V5Cr (space group P4/mmm) | PET-OMat-S (machine-learned potential) (remark: without LO-TO splitting) | highest Γ-point phonon frequency 283 cm⁻¹
BAl6Sb6As (space group R3m) | PET-OMAD-S (machine-learned potential) (remark: without LO-TO splitting) | highest Γ-point phonon frequency 533 cm⁻¹
SnCdSeTe (space group Pm), cell parameters taken from SnGeSeTe | GGA-PBEsol (remark: without LO-TO splitting) | highest Γ-point phonon frequency 124 cm⁻¹
ZrPd3Au2 (space group Cmmm) | r²SCAN (remark: without LO-TO splitting) | highest Γ-point phonon frequency 196 cm⁻¹